LaLuS3 (Pnma, no. 62)
functional: r2SCAN
ρ_calc: 5.85 g/cc
energy of cohesion: 5.84 eV atom⁻¹

Hf3Os2Sn2 (I4/mmm, no. 139)
functional: r2SCAN
ρ_calc: 13.45 g/cc
energy above the convex hull of competing phases: 144 meV atom⁻¹
energy of cohesion: 6.39 eV atom⁻¹
electronic DOS g(EF): 0.62 per eV per atom

Hg3ScHf5N5 (P3m1)
functional: r2SCAN
ρ_calc: 12.89 g/cc
energy above the convex hull of competing phases: 35 meV atom⁻¹
energy of cohesion: 5.83 eV atom⁻¹
electronic DOS g(EF): 0.24 per eV per atom

aluminum tetraoxycarbide (Cmc21, no. 36)
functional: r2SCAN+rVV10
ρ_calc: 2.75 g/cc
energy above the convex hull of competing phases: 65 meV atom⁻¹
energy of cohesion: 6.28 eV atom⁻¹

In2Ge2S5 (P-3m1, no. 164)
functional: r2SCAN+rVV10
ρ_calc: 4.66 g/cc
energy above the convex hull of competing phases: 78 meV atom⁻¹
energy of cohesion: 3.69 eV atom⁻¹

Ti5Pt2B8 (P-3m1, no. 164)
functional: r2SCAN
ρ_calc: 7.92 g/cc
energy above the convex hull of competing phases: 78 meV atom⁻¹
energy of cohesion: 6.63 eV atom⁻¹
electronic DOS g(EF): 0.19 per eV per atom

GaAlO3 (R3c, no. 161)
functional: r2SCAN
ρ_calc: 5.32 g/cc
energy above the convex hull of competing phases: 15 meV atom⁻¹
energy of cohesion: 5.67 eV atom⁻¹

Zr6Pd7Sn10 (C222)
functional: r2SCAN
ρ_calc: 8.15 g/cc
energy above the convex hull of competing phases: 27 meV atom⁻¹
energy of cohesion: 4.84 eV atom⁻¹
electronic DOS g(EF): 0.08 per eV per atom

ScZrN2 (R-3m, no. 166)
functional: r2SCAN
ρ_calc: 5.82 g/cc
energy above the convex hull of competing phases: 11 meV atom⁻¹
energy of cohesion: 6.92 eV atom⁻¹
electronic DOS g(EF): 0.24 per eV per atom

CeBN2 (P-1, no. 2)
functional: r2SCAN
ρ_calc: 6.06 g/cc
energy above the convex hull of competing phases: 8 meV atom⁻¹
energy of cohesion: 6.47 eV atom⁻¹

Zr3GaN (Cmcm, no. 63)
functional: r2SCAN
ρ_calc: 6.92 g/cc
energy above the convex hull of competing phases: -61 meV atom⁻¹
energy of cohesion: 6.12 eV atom⁻¹
electronic DOS g(EF): 0.52 per eV per atom

Ni6Pb3As5 (P-3m1)
functional: r2SCAN
ρ_calc: 9.01 g/cc
energy above the convex hull of competing phases: 66 meV atom⁻¹
energy of cohesion: 3.80 eV atom⁻¹
electronic DOS g(EF): 0.38 per eV per atom

Nb8Si11As5 (P4mm, no. 99)
functional: r2SCAN
ρ_calc: 6.20 g/cc
energy above the convex hull of competing phases: 43 meV atom⁻¹
energy of cohesion: 5.44 eV atom⁻¹
electronic DOS g(EF): 0.24 per eV per atom

copper zinc silicon selenide (P-42m, no. 111)
functional: SCAN
ρ_calc: 5.32 g/cc
experimental value: Cu2ZnSiSe4 (orthorhombic, Pmn21): density 5.22 g/cm³ (experimental density)

Ga6SbIO14F2 (Imm2, no. 44)
functional: optB86b-vdW
ρ_calc: 5.99 g/cc
energy above the convex hull of competing phases: 17 meV atom⁻¹

TlDy4In3Se8 (R-3m, no. 166)
functional: r2SCAN+rVV10
ρ_calc: 6.79 g/cc
energy above the convex hull of competing phases: 28 meV atom⁻¹